Simulation summary

Calculations on the reaction MoCl5 → MoCl4* + Cl* at a full inhibitor layer of (dimethylamino)trimethylsilane (bound by SiMe3(NMe2) → SiC5H14N* + ½ H2; 2.0 per nm²) on Cu (100), bare (1.01 nm² cell) with rev-vdW-DF2//r2SCAN+rVV10 (remark: not checked against measurements; an unconfirmed saddle) yield an apparent barrier (transition state vs. separated reactants) of -1.43 eV and a ΔETS, inhibited minus uninhibited surface, each at its best site of 1.52 eV.
With transition-state theory on optB88-vdW//r2SCAN+rVV10, we obtain for MoO2Cl2 adsorbed on a full inhibitor layer of butanethiol (bound by BuSH → C4H9S* + ½ H2; 6.5 per nm²), less one molecule per cell, on NiAl (110), bare (0.92 nm² cell, gas at 10 Pa) (remark: not checked against measurements; it binds more strongly between the inhibitors; the adsorbed precursor is ionized, so this holds only at about one per cell; the reference layer relaxed to a lower form; with estimated vibrations) a log10 of the equilibrium fractional coverage of the molecular (non-dissociated) precursor state at 400 °C, ignoring its reactions of -6.0.